{"formula": "YSc2In2N5", "sg": "Cm", "case": "-2% biaxial strain in the (001) plane", "xc": "DFT (PBE)", "remark": "doubtful", "orientationally averaged effective hole mass (harmonic average) [mₑ]": 0.479, "strain energy per atom [meV per atom]": 11.66}
{"formula": "spinel cadmium thiochromite", "case": "biaxially strained by +1% in the (001) plane, cell otherwise fixed", "measured": "unstrained CdCr2S4 (spinel, Fd-3m): saturation moment per atom 0.86 μB", "xc": "hybrid DFT (HSE06)", "net magnetization [μ_B/atom]": 0.86}
{"formula": "moly disulfide", "case": "free-standing 2D crystal, ε_biax = +1.5% in plane", "xc": "REBO (force field)", "lowest q = 0 optical phonon frequency ν_opt (minus sign if imaginary) [cm-1]": 281.5}
{"formula": "Ir5Sn7", "sg": "I4mm", "case": "-1.5% biaxial strain in the (001) plane", "xc": "WC", "remark": "doubtful", "density of states within about 0.4 eV of the Fermi energy [states/eV per atom]": 0.348}